Computed values

HSE06 predicts that Ag3Ir5S9 [R-3] has a volume of 18.9 Å^3/atom.
HSE06 gives Ag2Cr3Hf4Si3O24 [Pnc2] a computed lowest direct bandgap of 2.76 eV.
Boltzmann equation in r2SCAN+rVV10 predicts that WMoTe2S2 [Pmn21] (remark: without scattering by electrons) has a κL,max/κL,min at room temperature (r2SCAN, BTE) of 8.47, a lattice thermal conductivity along the least conductive direction at room temperature (dispersion-corrected r2SCAN) of 2.10 W/mK and a mean κ_lat at room temperature obtained by solving the phonon Boltzmann equation with r2SCAN force constants of 11.55 W/mK.
r²SCAN predicts that the Cd3Zn5Br16 (110) surface [C2] (remark: may be polar) has a surface energy per unit area of 0.26 J m⁻².
r²SCAN gives LiBaO [P4/nmm] a mass density of 4.11 g/cm3, an energy relative to the most stable decomposition products of 81 meV per atom, an atomisation energy per atom of 3.99 eV per atom and a total DOS at the Fermi energy of 0.22 per eV per atom.
perturbation theory (r2SCAN) gives CaSn2N2 [R-3m] (temperature: 600, bands: hse06, carriers: holes, doping: 19) an ε∞ (AMSET input) of 8.1.
r²SCAN predicts that the cubic Laves phase CuBe2 (111) surface has a surface energy per unit area of 2.47 J m⁻².
r2SCAN+U gives Ag3Cr7O12 [P63/mcm] a bulk elastic modulus of 164 GPa.
r²SCAN predicts that PF3 [P213] has a computed lowest direct bandgap of 6.50 eV.
PBEsol predicts that Bi2O3 [Pbca] has a computed lowest direct bandgap of 2.19 eV. Measurements on Bi2O3 (β, tetragonal, P-421c) find a band gap of 2.58 eV.
r2SCAN, for the best-conducting or the mean polarisation gives BaAg3 [Pmma] (remark: above a zero of ε1 at 3.71 eV that is too damped to count) a lowest plasmon excitation energy (polarization-averaged or polarized along the best-conducting direction) of 7.74 eV.
r2SCANh predicts that Ba2HfTa2O6(BO3)2 [R-3] has a computed bandgap energy of 5.50 eV.
r²SCAN predicts that the (110) surface of BaLaCu2O6 [Fm-3m] has an E_vac − EF of 6.14 eV.
r²SCAN predicts that MgPd5S [P4/mmm] has a modulus of rigidity (G) of 50 GPa and an elastic modulus (E) of 134 GPa.
HSE06 gives AcVO4 [P21/c] a computed bandgap energy of 5.29 eV.
r2SCAN+U gives V2O5 [P4/n] a modulus of rigidity (G) of 31 GPa and an elastic modulus (E) of 70 GPa.
Boltzmann equation in r2SCAN predicts that ZnGa2SnN4 [I-42m] (temperature: 300) has a κl,avg at room temperature (r²SCAN) of 75.8 W/mK, a lattice contribution to the thermal conductivity along the least conducting axis at room temperature, calculated by solving the BTE with the r²SCAN functional of 74.33 W/mK, a κL,max/κL,min at room temperature (r2SCAN, BTE) of 1.03, a ⟨Γ/ω⟩ (phonon BTE, r2SCAN, 300 K) of 0.29 % and an off-diagonal fraction κOD/κL at room temperature (BTE, r2SCAN) of 0.15 %.
r²SCAN gives Zr8Tc [C2/m] (spin-orbit: if heavy) a logarithmic average phonon frequency ω_log in r2SCAN, including any spin-orbit correction of 13.5 meV, a London magnetic penetration depth of the defect-free crystal (r2SCAN plus any SOC correction) of 76 nm, an intrinsic coherence length ξ0 of 74 nm, a superconducting gap variation across the Fermi surface (r2SCAN, SOC-corrected where applicable) of 39 % and a r2SCAN λ⟨ω²⟩ with spin-orbit correction where applied of 159 meV².
r²SCAN predicts that RbBiMo2O8 [P21/c] has an ω_max(Γ) without LO-TO splitting of 976 cm⁻¹, a dS/dΩ of the strongest Raman line within 120–400 cm⁻¹ of 118.5 10⁻⁹ per cm and steradian, a fraction of the full spectrum's integrated Raman intensity due to the strongest line from 120 to 400 cm⁻¹ of 6 % and a combined scattering efficiency of all Raman peaks from 120 to 400 cm⁻¹ (longitudinal optical phonons omitted) of 821.0 10⁻⁹ per cm and steradian.
r²SCAN gives GaTiS2 [P63/mmc] a magnetic moment per atom of 0.00 Bohr magnetons per atom.
r2SCAN+rVV10 gives La2O2Te3I2 [P-3m1] a magnetic moment per atom of 0.00 Bohr magnetons per atom.
r²SCAN predicts that MgTi2ZnAl4 [Pmmm] has a formation energy per atom of -0.35 eV per atom.
r²SCAN gives Y2Cu3Zn8Al6 [R-3m] a computed bandgap energy of 0.00 eV.
r²SCAN gives Ge4Si5O18 [C2] a clamped-ion permittivity ε∞ computed with the r2SCAN functional of 2.62.